With GGA-PBEsol, we obtain for C15 Laves phase BaPd<sub>2</sub> (+2.4% biaxial strain in the (001) plane) (remark: doubtful) an average DOS within approximately ±0.2 eV of the Fermi level of 0.228 states/eV per atom. With mBJ, we obtain for Mg2CdZn3Se6 (space group P3m1) a calculated E<sub>g</sub> (direct) of 2.537 eV. Calculations on Mg<sub>2</sub>Sn<sub>3</sub>O<sub>5</sub> (space group R3m) with rSCAN (remark: doubtful: it includes the strain energy of another functional's geometry) yield a formation energy per atom of -1.69 eV/atom. Calculations on Hf<sub>3</sub>GeO<sub>8</sub> (space group C2/m) with HSE06@PBE yield a calculated E<sub>g</sub> (direct) of 3.980 eV. Calculations on ZnSiN2 (space group R-3m) (-3% biaxial strain in the (0001) plane) with HSE06@PBE yield a calculated E<sub>g</sub> (direct) of 4.519 eV. Calculations on H<sub>4</sub>FeO<sub>2</sub>Cl<sub>2</sub> (space group C2/m) (+1.5% biaxial strain in the (010) plane, other dimensions held) with HSE06 hybrid DFT yield a maximum local spin moment of 3.420 μ_B. Calculations on Pb<sub>5</sub>SSe<sub>4</sub> (space group I4/mmm) (-1.5% biaxial strain in the (110) plane) with GFN1-xTB (tight binding) yield a volume per atom of 24.6 A^3/atom. With GGA-PBEsol, we obtain for Pb<sub>3</sub>HfZr<sub>2</sub>O<sub>9</sub> (space group P3m1) a volume per atom of 14.4 A^3/atom. Calculations on Ir<sub>3</sub>Ni<sub>5</sub>Ge<sub>2</sub>Si<sub>6</sub> (space group Pm) (+2% biaxial strain in the (001) plane, other dimensions held) with GGA-PBE yield an average DOS within approximately ±0.4 eV of the Fermi level of 0.324 states/eV per atom, a strain energy of 12.69 meV per atom and an average in-plane stress (σ<sub>xx</sub> + σ<sub>yy</sub>)/2 (tensile > 0) of 7.162 GPa. Calculations on BiAlO3 (space group R3m) (+3% biaxial strain in the (0001) plane) with r2SCAN meta-GGA yield an a-axis length of 5.530 Å, a c of 6.675 Å, a calculated density of 8.000 g cm⁻³, an average distance from each atom to its closest neighbor of 1.958 Å, a shortest O–X distance (X in the first shell) of 1.888 Å and a strain perpendicular to the (0001) plane of -0.624 %. Experimentally, unstrained BiAlO3 (perovskite, R3c) has a density of 8.201 g/cm³ (from unit-cell volume). Calculations on cubic MnTi<sub>2</sub>O<sub>4</sub> (+3% uniaxial strain along [001]) with GGA-PBEsol yield a net spin moment of 0.53 μB per atom. With GGA-PBEsol, we obtain for Sr<sub>2</sub>RuNbO<sub>6</sub> (space group P4/mmm) (at 1.5 GPa) a relative volume variation of -0.768 %.